DFT results

Crystal, System, Theory, Remark, Ionization potential [eV]
WO2, sheet, HSE06@PBE, -, 6.74
MoS4W, two-dimensional crystal, DFT (r2SCAN), -, 6.02
Ge2S3Se, two-dimensional crystal, DFT (PBE), doubtful, 5.89
InGaTe2, sheet, DFT (r2SCAN), doubtful, 5.64
MoSeTe, sheet, hybrid DFT (HSE06), doubtful, 5.13
moly disulfide (MoS2), "two-dimensional crystal, -2% uniaxial strain along the shortest lattice vector", DFT (PBE), -, 5.92
Sb4Se3Te3, "two-dimensional crystal, +2.25% uniaxial strain along the shortest lattice vector, other dimensions fixed", HSE06@PBE, -, 5.50
BiS4SbSn, two-dimensional crystal, HSE06@PBE, doubtful, 6.14
lead monoselenide (PbSe), two-dimensional crystal, hybrid DFT (HSE06), -, 4.67
tin(IV) oxide (SnO2), "two-dimensional crystal, ΔL/L0 = +2% along the in-plane direction orthogonal to a shortest lattice vector, other dimensions clamped", vdW-DF2, -, 8.53
BiSb3Se6, two-dimensional crystal, hybrid DFT (HSE06), -, 5.80
dibismuth tritelluride (Bi2Te3), two-dimensional crystal, rSCAN, -, 5.72
indium monochloride (InCl), two-dimensional crystal, revPBE, -, 5.25
HfS4Sn, two-dimensional crystal, DFT (PBEsol), -, 6.52
diantimony tritelluride (Sb2Te3), "two-dimensional crystal, in-plane strain: -0.5%, biaxial", PBE+D3(BJ), -, 4.85
SnBiInTe4, "sheet, +1.5% biaxial strain in its plane", DFT (PBEsol), doubtful, 4.90
SbScSe2Te, two-dimensional crystal, DFT (PBE), doubtful, 6.05
SSeW, two-dimensional crystal, vdW-DF-C09, doubtful, 5.49
InGaS2, "sheet, +1% biaxial strain in its plane", HSEsol, doubtful, 6.78
diarsenic tritelluride (As2Te3), two-dimensional crystal, HSE06@PBE, -, 4.77
AsSb3Se3Te3, two-dimensional crystal, DFT (PBEsol), doubtful, 5.19
indium(II) selenide (InSe), two-dimensional crystal, vdW-DF-cx, -, 6.12
molybdenum(IV) telluride (MoTe2), "two-dimensional crystal, in-plane strain: -2.4%, biaxial", hybrid DFT (HSE06), -, 5.12
diantimony trisulfide (Sb2S3), two-dimensional crystal, DFT (PBEsol), -, 5.80